We ran DFT-PBEsol on TaAu3 (P4/nmm, tetragonal) and found that its theoretical band-gap energy is 0.00 eV.

When Mg2LaPtGa (I4mm, tetragonal) is calculated with DFT-PBEsol, the theoretical band-gap energy is 0.00 eV.

When Zr3Mg2 (R-3m, rhombohedral) (constrained to the Ti3Mg2 lattice) is calculated with TM, the theoretical band-gap energy is 0.00 eV.

We ran CAM-B3LYP+SOC on Mg2Cd2HgSe5 (Imm2) and found that its theoretical band-gap energy is 4.17 eV.